Simulation summary

aqueous-phase [Zn(C<sub>3</sub>H<sub>4</sub>N<sub>2</sub>)<sub>2</sub>(OH)(H<sub>2</sub>O)]+, distorted tetrahedral, singlet, ligand bound by 2 ring N, protonated at ring N ×2; ligand, in any protonation state: imidazole by ωB97M-V/SMD//B3LYP-D4 with no outer waters -> IAO-derived charge on the zinc atom 1.53 e, mean intrinsic atomic orbital charge per imidazole ligand 0.12 e, net IAO charge on the coordinated water molecule 0.06 e, q<sub>IAO</sub>(OH ligand) -0.83 e, most positive H atomic charge (IAO) 0.436 e